Calculated properties

| compound | symmetry | case | method | D(E) averaged from about 0.4 eV below to about 0.4 eV above EF [states/eV per atom] |
|---|---|---|---|---|
| SrLaCu2Sb2 | P-3m1 | K substituting for La, 1 in 4 | r2SCAN meta-GGA | 0.325 |